Simulation summary

formula & space group & theory & result \\
\hline
Au$_2$In$_2$Sb & #164 & hybrid DFT (HSE06) & formation energy -0.10 eV per atom \\
Mg6SnAl & P4/mmm & mBEEF & formation energy -0.06 eV per atom \\
Na$_2$LiAu$_3$C$_6$ & #155 & DFT (r2SCAN) & static dielectric constant 6.8 \\
Ag$_2$ICl & #123 & DFT (LDA) & calculated band gap 0.00 eV \\